DFT results

Task: estimate the hybrid DFT (HSE06) result for a Ca atom occupying a Sr lattice site (CaSr) (site 1 of 2) in Sr8AsP5 (No. 82) (6.25% Ca substitution).
Answer: density of states N(E) averaged over approximately EF ± 0.4 eV 0.719 states/eV per atom

Task: estimate the LDA+U result for the (001) face of Al2V2O7 (No. 15) (9.7 Å slab).
Answer: magnetic moment per atom 0.18 μ_B/atom

Task: estimate the MACE-MPA-0 (machine-learned potential) result for the (010) face of W2Si (No. 70) (4.2 Å slab).
Answer: specific surface energy 2.18 J m-2

Q: What does DFT (LDA) give for a Zn atom occupying a Cu lattice site (ZnCu) in Cu2HgGeS2Te2 (No. 42) (1 in every 8 substituted) (remark: doubtful: it includes the strain energy of another functional's geometry)?
A: The energy of substitution is -0.17 eV.

Task: estimate the PBEsol+DMFT result for the (100) surface of Mn2Ga5 (P4/mbm) (8.7 Å film).
Answer: highest long-lived on-site d-electron moment in the paramagnetic (PM) phase 3.416 μB and largest equal-time local magnetic moment of any d shell 3.581 μB

Q: What does RS-DDH give for a neutral In vacancy (VIn) (4-fold site) in MgCdIn4O8 (No. 12) (28-atom simulation cell)?
A: The computed HOMO-LUMO gap is 0.812 eV, the total spin moment per cell is 3 μB and the maximum site-projected spin moment is 0.669 μB.

Q: What does optB88-vdW give for an Ag atom occupying an Ir lattice site (AgIr) in SrIr2Ge2 (No. 139) (1 in every 10 substituted)?
A: The density of states N(E) averaged over approximately EF ± 0.4 eV is 0.387 states/eV per atom.

Task: estimate the TM result for a sheet of Ga2TeS (No. 164) (2 layers thick).
Answer: ionization potential (IP) 5.34 eV

Q: What does DFT (r2SCAN) give for Sc10TaGe5 (No. 38) (dopants far apart)?
A: The density of states N(E) averaged over approximately EF ± 0.4 eV is 0.716 states/eV per atom and the E_int of the pair (< 0 for attraction) is 0.225 eV.

Task: estimate the r2SCAN+rVV10 result for the (110) face of Ir3Ni (No. 123) (5.7 Å slab).
Answer: specific surface energy 3.47 J m-2

Task: estimate the DFT (r2SCAN) result for the (10-10) face of BaAuO2 (No. 166) (10.9 Å slab).
Answer: work function φ 4.59 eV

Task: estimate the HLE16 result for a Cd atom occupying a Cu lattice site (CdCu) in Cu2ZnBr4 (No. 111) (1 in every 8 substituted).
Answer: total spin moment per cell 0.997 μB and maximum site-projected spin moment 0.403 μB